Simulation summary

Task: estimate the LAK on r²SCAN geometries result for an O atom (bonded to 4 In; 3.52 Å from the defect) at an O vacancy (charge +2; the missing O was bonded to 3 In and 1 Zn; nearest metals In at 2.4 Å, In at 2.6 Å, Zn at 2.6 Å, In at 2.7 Å and In at 3.3 Å) in amorphous In-Ga-Zn oxide (In:Ga:Zn = 4:1:1) (remark: such values missed their lab check; a learned potential made the glass).
Answer: ¹⁷O NMR quadrupolar coupling parameter C_Q -2.22 MHz

Q: What does r²SCAN-D4//ωB97X-D3(BJ) give for the gas-phase dissociation GaF3(OMe2) → GaF2(OMe2) + F (remark: not checked against measurements)?
A: The bond dissociation energy (BDE) at 0 K is 5.50 eV.

Q: What does r2SCAN give for one added water molecule (whole or as two hydroxyls) in amorphous InGaZnO4 (mean over sites beside voids) (remark: a learned potential made the glass; not checked against measurements, and a related check on crystals missed)?
A: The ΔE(molecule → 2 OH) is -0.33 eV.

Task: estimate the RPBE//rev-vdW-DF2 result for the reaction HCOOH* → HCO* + OH* on Mo(110) precovered with 1.7 PhEt per nm² (1.75 nm² cell, PhEt: ethylbenzene) (remark: the search may have missed a lower arrangement of the layer; the clean surface's cell may differ in width).
Answer: difference in gas-referenced transition-state energy between the covered and clean surfaces (covered − clean) 0.36 eV

Q: What does DD-r²SCAN give for a Pd-for-Ga substitution in β-gallium oxide (lowest-energy structure taken separately for each charge) (remark: not checked against measurements)?
A: The lowest of the three principal elastic dipole components, charge +1, Fermi level pinned to the VBM (positive = lattice dilation) is 0.5 eV, the elastic dipole P_mid (intermediate eigenvalue, positive for outward expansion of the crystal), charge +1, EF = VBM is 2.2 eV and the elastic dipole tensor, max. principal value (q = +1, EF at VBM, > 0 for expansion) is 2.7 eV.

Q: What does LAK + defect scattering theory give for a Co-for-Ni substitution in orthorhombic NiSi (nickel monosilicide) (Pnma, No. 62) (remark: not checked against measurements)?
A: The direction-averaged residual resistivity per atomic percent in the dilute limit is 2.47 μΩ cm per at.%.

Task: estimate the PBE0-D3(BJ)//ωB97X-D3(BJ) result for the gas-phase dissociative ionization e⁻ + SiMe3(OAc) → SiMe3 + OAc⁺ (rearranged) + 2 e⁻ (remark: not checked against measurements).
Answer: thermodynamic threshold (T = 0 K) 12.84 eV

Task: estimate the scalar-relativistic MP2 result for an isolated neutral Ge–Pd atom pair (lowest electronic state found, relative to the separated-atom limit) (remark: not checked against measurements).
Answer: two-body interaction energy at 0.8 Å separation 411.5 eV, two-body interaction energy at 0.9 Å separation 258.4 eV, two-body interaction energy at 1 Å separation 162.9 eV, two-body interaction energy at 1.1 Å separation 100.2 eV, two-body interaction energy at 1.2 Å separation 60.83 eV and two-body interaction energy at 1.3 Å separation 36.17 eV

Task: estimate the HSE06 result for the Nb interstitial in diamond cubic silicon (Fd3̄m, No. 227) (charge +1, spin 1, about C3v symmetry, nucleus: Si with 4 Si at 2.35 to 2.36 Å, 5.95 Å from the atom with the most spin, mean of 6 alike) (remark: sensitive to the k-mesh; the isotropic part lacks core polarization).
Answer: ²⁹Si A-tensor principal component of least magnitude -2.92 MHz, median-magnitude eigenvalue of A(²⁹Si) -2.98 MHz and largest-magnitude principal value of the ²⁹Si hyperfine tensor -4.36 MHz

Task: estimate the r²SCAN+rVV10//rev-vdW-DF2 result for the reaction Ir(CH₂CHCH₂)(CO)₃* + O* → Ir(CH₂CCH₂)(CO)₃* + OH* on the Ir(211) surface (remark: this method puts whole depositions too far uphill).
Answer: reaction energy at infinite separation of the adsorbed species -0.88 eV

Q: What does r2SCAN give for interstitial N in RuAl (Pm-3m)?
A: The relaxation volume in a 216-site supercell is 7.3 Å³, the separation between the defect atom and its nearest Al neighbour is 1.83 Å and the Bader charge of the N defect atom is -1.76 e.

Q: What does r2SCAN give for an N(Si)2 dangling-bond defect near the interfaces of Si₃N₄ with the polar faces of GaN (2.4 Å into the amorphous Si3N4 from interface 2, the N face, (000-1), of GaN against Si3N4, total charge +1, reaction: N-H + H on an anion → bare N + H2) (remark: one path at one site in one model; not checked against measurements)?
A: The E_initial w.r.t. isolated dangling bond (q = 0) + H₂(g) + hole at the GaN VB edge is -2.80 eV and the ΔE of the final state (reference: dangling bond alone at q = 0, free H₂, one hole at the GaN VBM) is -0.73 eV.

Q: What does LDA give for a bilayer of α-In2Se3-type Ga2Se3 (fourfold side down) on α-In2Se3-type Ga2Se3 (fourfold side up) in AcBbA BaAcB stacking (sites lettered from the bottom, anions in capitals) (remark: not checked against measurements)?
A: The vacuum-aligned VBM (upper-side vacuum) is -6.166 eV and the CBM energy referenced to the top-surface vacuum level is -5.367 eV.

Task: estimate the transition-state theory on optB88-vdW//r²SCAN+rVV10 result for the reaction O-[C4H12NSi]* + HfI4 → O-HfI3* + [C4H12NSi]I at a full inhibitor layer of bis(dimethylamino)dimethylsilane (bound by SiMe2(NMe2)2 + H* → SiC4H12N* + C2H7N; 1.7 per nm²), less one molecule per cell, on amorphous HfO₂ surface with an OH density of 6.7 nm⁻² (10 Pa gas pressure, 1.19 nm² cell) (remark: not checked against measurements; one patch of a glass that a learned potential made; with estimated vibrations).
Answer: base-10 logarithm of the per-site net rate in s⁻¹ at 150 °C, assuming no competing reactions -4.5, base-10 logarithm of the per-site net rate in s⁻¹ at 250 °C, assuming no competing reactions -3.7 and base-10 logarithm of the per-site net rate in s⁻¹ at 350 °C, assuming no competing reactions -3.4

Task: estimate the r²SCAN with semicore states result for an O atom (bonded to 3 In at 2.03 to 2.11 Å) in amorphous In-Ga-Zn-O (In:Ga:Zn = 3:1:1) (pristine, quenched model 3) (remark: such values missed their lab check; a learned potential made the glass).
Answer: ¹⁷O NMR quadrupolar coupling parameter C_Q 5.02 MHz

Task: estimate the r²SCAN+rVV10//rev-vdW-DF2 result for nitrogen adatom on NH-precovered ruthenium (0001) (9.8 × 10¹⁴ NH per cm²) (supercell area of 1.02 nm²) (remark: the same calculation in rev-vdW-DF2 missed its lab check on clean surfaces).
Answer: formation energy relative to NH₃(g) and H₂(g) 0.88 eV and coverage-induced change in adsorption energy from the clean surface (positive if weaker) 1.26 eV